DFT results

formula & space group & theory & remark & net magnetic moment μ [Bohr magnetons per atom] \\
\hline
Mn$_{5}$Al$_{4}$Bi & #129 & r2SCAN & the magnetic order is undecided & 0.0 \\